{"formula": "TiNi2SiGe", "sg": "#107", "case": "superlattice with 1/1 periodicity", "xc": "DFT-HSE06", "remark": "doubtful: it includes the strain energy of another functional's geometry", "energy of formation [eV/atom]": -0.5}
{"formula": "GaVO4", "sg": "I-4", "xc": "DFT-PBEsol", "energy of formation [eV/atom]": -2.2}
{"formula": "CuCrTe2", "sg": "#166", "xc": "DFT (LDA)", "remark": "doubtful: it includes the strain energy of another functional's geometry", "energy of formation [eV/atom]": 0.3}
{"formula": "Y6Ru4ZnCd", "sg": "#123", "case": "superlattice with 1/1 periodicity", "xc": "SCAN", "remark": "doubtful: it includes the strain energy of another functional's geometry", "energy of formation [eV/atom]": -0.4}
{"formula": "AuCu3", "sg": "#139", "measured": "AuCu3 (phase not stated): formation enthalpy -6.84 kcal/mol (298.15 K)", "xc": "PET-OMat-S (machine-learned potential)", "energy of formation [eV/atom]": 0.0}
{"formula": "MoBO4", "sg": "#82", "xc": "DFT-HSE06", "remark": "doubtful: it includes the strain energy of another functional's geometry", "energy of formation [eV/atom]": -2.0}
{"formula": "TaPd2Ni", "sg": "I4/mmm", "xc": "DFT-PBEsol", "energy of formation [eV/atom]": -0.4}
{"formula": "Ta8MnFeP2", "sg": "#83", "case": "superlattice with 2/2 periodicity", "xc": "MS0", "remark": "doubtful: it includes the strain energy of another functional's geometry", "energy of formation [eV/atom]": -0.3}
{"formula": "NiAs-type AlAs", "sg": "P63/mmc", "measured": "AlAs (F-43m): formation enthalpy -116.3 kJ/mol, or -0.6027 eV/atom (298.15 K)", "xc": "r2SCAN+D3(BJ)", "remark": "doubtful: it includes the strain energy of another functional's geometry", "energy of formation [eV/atom]": -0.3}
{"formula": "Ca3MgC", "sg": "#221", "xc": "DFT-PBEsol", "energy of formation [eV/atom]": 0.2}
{"formula": "VCoSiGe", "sg": "P21/m", "case": "2 + 2 superlattice", "xc": "DFT-PBEsol", "energy of formation [eV/atom]": -0.4}
{"formula": "MgGeSbAs", "sg": "#24", "case": "superlattice with 1/1 periodicity", "xc": "SG4", "energy of formation [eV/atom]": -0.1}
{"formula": "TlInSb4", "sg": "#191", "case": "superlattice with 1/1 periodicity", "xc": "DFT-r2SCAN", "energy of formation [eV/atom]": 0.1}
{"formula": "Cu3Ru3Ir2", "sg": "P-6m2", "case": "1 + 1 superlattice", "xc": "DFT-r2SCAN", "energy of formation [eV/atom]": 0.2}
{"formula": "GaNbO4", "sg": "P2/c", "xc": "DFT-PBEsol", "energy of formation [eV/atom]": -2.4}
{"formula": "Tl2Ag2SeS", "sg": "P4mm", "case": "1 + 1 superlattice", "xc": "DFT-r2SCAN", "energy of formation [eV/atom]": -0.3}